Crystal & Symmetry & System & Functional & Mean nearest-neighbor separation [angstrom] & Distance between the top and bottom atomic planes of the slab [angstrom] & Shortest interatomic distance d$_{min}$ [angstrom] \\
\hline
rhombohedral aluminum niobium carbide AlNbC$_{2}$ (11$\bar{2}$0) & R$\bar{3}$m, No. 166 & 6.2 Å film & r²SCAN & 2.041 & 4.671 & 2.009 \\
tetragonal K$_{2}$NaTiOF$_{5}$ (100) & I4mm, No. 107 & 8.8 Å film & HSE & 2.098 & 8.352 & 1.680 \\